Formula, Case, Functional, Remark, Result
amorphous InGaZnO4 of low density (5.24 g/cm³), "Zn atom (bonded to 4 O; 3.90 Å from the defect) at an O vacancy holding two H (charge 0; as two H on metals; the missing O was bonded to 2 In and 2 Zn; nearest metals Zn at 2.1 Å, In at 2.2 Å, Zn at 2.6 Å, In at 3.2 Å and Ga at 3.4 Å)", HSE06 on r²SCAN geometries, such values missed their lab check; a learned potential made the glass; includes a lasting rearrangement of the glass, ⁶⁷Zn NMR quadrupolar coupling parameter C_Q -35.0 MHz
the gas-phase ion-pair formation e⁻ + RuCp(SiH3)(CO)2 → Ru(SiH3)(CO)2⁺ (rearranged) + Cp⁻ + e⁻, -, r²SCAN-D4//ωB97X-D3(BJ), not checked against measurements, thermochemical threshold E_th(0 K) 9.95 eV